Simulation summary

- ordered Ga<sub>0.75</sub>Al<sub>0.25</sub>N [Pmn2<sub>1</sub>, #31], gap: G0W0, wavelength: 589, thickness: 500: r²SCAN with independent particles and G0W0's gap, at 589 nm refractive index n at 589 nm (below the direct band gap) 2.17, double refraction at 589 nm (if that is longer than the direct-gap wavelength) 0.027
- Al<sub>2</sub>VO<sub>4</sub> [I-42d, #122], gap: HSE06, wavelength: 589, thickness: 500: r²SCAN with independent particles and HSE06's gap, at 589 nm refractive index n at 589 nm (below the direct band gap) 1.97, double refraction at 589 nm (if that is longer than the direct-gap wavelength) 0.017